Simulation summary

a-Ti–La–O (28.2 at.% Ti, 6.2 at.% La and 65.6 at.% O) | r2SCAN+rVV10 (remark: a learned potential made the glass) | harmonic heat capacity (100 K) 0.217 J/(g K) | harmonic heat capacity (150 K) 0.343 J/(g K) | harmonic heat capacity (200 K) 0.442 J/(g K) | harmonic heat capacity (250 K) 0.516 J/(g K) | harmonic heat capacity (300 K) 0.570 J/(g K) | harmonic heat capacity (400 K) 0.640 J/(g K)
a-AlN, point defect Ge(Al), averaged over sites | HSE06 (remark: this method missed its lab check in oxides; a learned potential made the glass; only 2 of 6 sites gave a value) | vertical level above valence band (charge +1 to 0) 3.45 eV | vertical level below conduction band (charge +1 to 0) 0.09 eV
a-Si–Al–Zn–O (22.1 at.% Si, 8.8 at.% Al, 5.9 at.% Zn and 63.2 at.% O) | r2SCAN with HSE06's shift (remark: a learned potential made the glass) | calculated Tauc gap 5.418 eV | refractive index at 633 nm 1.578
amorphous Ge31Ga11Se58 | r2SCAN+rVV10 (remark: a learned potential made the glass; this method failed its lab check; its conductivities tend to be low) | Allen-Feldman thermal conductivity at 300 K 0.194 W/(m K) | thermal diffusivity at 300 K 0.135 mm²/s